First-principles data

- tetragonal NaTl$_{3}$Se$_{4}$ (space group No. 125): DFT (r2SCAN) cell volume per atom 28.0 Å³ per atom
- tetragonal HgAu$_{2}$O$_{2}$ (space group No. 92): r2SCAN+rVV10 net magnetization 0.00 μB per atom
- monoclinic LaTeI (space group No. 14), gap: HSE06, wavelength: 589, thickness: 500: r2SCAN+D4 with independent particles and HSE06's gap, at 589 nm refractive index at 589 nm (for photon energies below the direct gap) 2.85, birefringence at 589 nm (if below the direct band gap) 0.378
- triclinic BaSb$_{2}$O$_{4}$ (space group No. 2): DFT (r2SCAN) crystallographic density D$_{x}$ 5.72 g/cc, energy above the convex hull of competing phases 84 meV per atom, cohesive energy per atom 4.54 eV per atom